Computed values

- otherwise clean Ge(001)-2×1, reaction Si2H5* → SiH(SiH3)* + H* (decomposition of an adsorbed fragment; the group's H moves to a surface Ge atom that is bonded to its site, and its Si atom bonds to a surface Ge atom that is bonded to its site) at neighbouring atoms of two dimers in one row (Ge-Si2H5 and Ge-H), 2.56 nm² cell: r²SCAN+rVV10 (remark: a state with two lone dangling bonds may have a lower, spin-polarized form) zero-point correction to the reaction energy 0.00 eV